{"formula": "a-InGaZnO4 cooled at a rate of 3 × 10¹² K/s", "case": "Ga atom (bonded to 6 O; 4.00 Å from the defect) at an O vacancy (charge +2; the missing O was bonded to 2 In, 1 Ga and 1 Zn; nearest metals In at 2.0 Å, Zn at 2.1 Å, Ga at 2.3 Å, In at 2.8 Å and In at 2.8 Å)", "xc": "r2SCAN", "remark": "such values missed their lab check; a learned potential made the glass; includes a lasting rearrangement of the glass", "C_Q(⁷¹Ga) [MHz]": -14.0, "quadrupolar asymmetry parameter η_Q": 0.42}